DFT results

With DFT-PBEsol, we obtain for Be8Ta3Ti in Fmmm, #69 a softest optical mode frequency at q = 0 (negative if unstable) of -57.22 cm^-1.
With PET-MAD-S 1.6 (machine-learned potential), we obtain for Rh7Al in Fm-3m, #225 a softest optical mode frequency at q = 0 (negative if unstable) of 102.6 cm^-1.
With SevenNet-0 (machine-learned potential), we obtain for LuRu2GeSi in I4mm, #107 a softest optical mode frequency at q = 0 (negative if unstable) of 55.63 cm^-1.
Calculations on Sr6In2O in Fm-3m, #225 with DFT-HSE06 yield a softest optical mode frequency at q = 0 (negative if unstable) of -32.40 cm^-1.